First-principles data

| Formula | Symmetry | Case | Functional | Remark | Result |
|---|---|---|---|---|---|
| perovskite SrTiO3 with 3 Ba for Sr in 4 formula units | - | lowest arrangement found, (001) film clamped to the lattice of SrRuO3, space group P4mm, pseudocubic axes a ≤ b | r2SCAN+rVV10 | this method missed its lab check; for one orientation of the dopants; the cell is polar, so this may be a frozen ferroelectric's response; r2SCAN+rVV10 missed a lab check of how strain shifts anatase's soft mode; omits the quantum motion that keeps real SrTiO3 non-polar | soft-mode frequency along a 99 cm-1; soft-mode frequency along b 99 cm-1; soft-mode frequency along c 173 cm-1; soft-mode share of the ionic permittivity along a 0.27; soft-mode share of the ionic permittivity along b 0.27; soft-mode share of the ionic permittivity along c 0.32 |
| aqueous cleavage of the Ge-Ge bond of Ge(GeH3)(OH)2-GeH3 (a cluster model of germanium) by acid hydrolysis with H3O⁺ | - | 1 M etchant, +3 explicit H2O, direct reaction, no adduct formed | ωB97M-V/SMD//B3LYP-D4 | this method missed its lab check; probably too high, as the hydronium must stay beside the bond; ωB97M-V's barriers for Ge and SiGe are far above those from measured etch rates | gas-phase electronic part of the Gibbs energy barrier at 25 °C 125.0 kJ/mol; continuum solvation part of the Gibbs energy barrier at 25 °C -19.9 kJ/mol; zero-point part of the Gibbs energy barrier at 25 °C 8.7 kJ/mol; thermal enthalpy part of the Gibbs energy barrier at 25 °C -6.4 kJ/mol; entropic (-TΔS) part of the Gibbs energy barrier at 25 °C 67.5 kJ/mol |
| β-phase Si$_{3}$N$_{4}$ (0001) surface with areal densities of 6.0 NH$_{2}$/nm² and 6.0 NH/nm² | - | band of the antisymmetric Si-N stretch of NH bonded to two Si (one mode per cell) at the reacting site after the step N-H* + SiMe3Cl → N-SiMe3* + HCl, 1.5 nm² supercell | r2SCAN+rVV10 | the product may have lower forms | mean length of the stretching bonds 1.718 Å; Cartesian force constant between the bond's two atoms (along the bond) 19.8 eV/Å²; share of the named motion in the band 70 % |
| LaRhSn | P$\bar{6}$2m, No. 189 | r²SCAN geometry | HSE06 + Boltzmann transport with a constant mean free path | the same calculation in r2SCAN missed its lab check | ordinary weak-field Hall coefficient at 295 K (negative if electron-like) (field along a) -0.232 ×10⁻¹⁰ m³/C; ordinary weak-field Hall coefficient at 295 K (negative if electron-like) (field along c) 6.60 ×10⁻¹⁰ m³/C; ordinary weak-field Hall coefficient at 295 K (negative if electron-like) (averaged over directions) 2.05 ×10⁻¹⁰ m³/C |
| O vacancy with one H inside, in amorphous InZnO (cation ratio In:Zn = 1:5) | - | mean value over the sites | HISS | a learned potential made the glass; not checked against measurements | lowest single-hop barrier (charge +1, H moves among the metals) 1.29 eV |
| Ta(CH$_{3}$O)N adsorbate on an ε-TaN(10$\bar{1}$1) slab with N termination | - | - | rev-vdW-DF2 | - | Ta-N bond length within the adsorbate 1.91 Å |
| AlF$_{3}$(ads) → AlF$_{2}$(ads) + F(ads) on IrAl(110) with mixed Al/Ir termination | - | - | rev-vdW-DF2 | - | Al-F distance in the transition state (breaking bond) 2.98 Å; magnitude of the transition state's imaginary frequency (rigid slab) 93 cm-1; net Bader charge on the adsorbate in the transition state -0.44 e; zero-point correction to the forward barrier -0.03 eV |
| TiCl$_{4}$ on freestanding 1L-WS$_{2}$ | - | molecularly adsorbed at 0.72 per nm² | r2SCAN+rVV10 | not checked against measurements | adsorption energy (negative if bound) -0.41 eV |
| dissociative attachment process e + GeH$_{2}$(GeH$_{3}$) → H⁻ + GeH(GeH$_{3}$) in the gas phase | - | - | PBE0-D3(BJ)//ωB97X-D3(BJ) | not checked against measurements | thermochemical threshold energy at 0 K 1.91 eV |
| SiI$_{3}$N(C(CH$_{3}$)(NCH$_{3}$))(CH$_{3}$)* → Me-amd* + SiI$_{3}$* on the Si-terminated NiSi$_{2}$(111) surface | - | Me-amd: N,N'-dimethylacetamidinate | r2SCAN+rVV10//rev-vdW-DF2 | the same calculation in rev-vdW-DF2 missed its lab check; only an estimate, as no saddle converged | energy of the transition state relative to the gas-phase reactant -0.56 eV |
| Ce-substituted Pca2₁ HfO$_{2}$, 6.25% of cation sites | - | ε = +3% (biaxial), (111) film, Hf$_{30}$Ce$_{2}$O$_{64}$ SQS supercell, uniform P reversal along the tetragonal-mediated path | HSE06 on r2SCAN+rVV10 geometries | not checked against measurements; the tetragonal structure is distorted | switching barrier 30.6 meV per formula unit |
| dissociation of SnOI$_{2}$⁻ into SnI$_{2}$ and O⁻ in the gas phase | - | - | ωB97M-V//ωB97X-D3(BJ) | not checked against measurements | dissociation energy at 0 K 4.03 eV |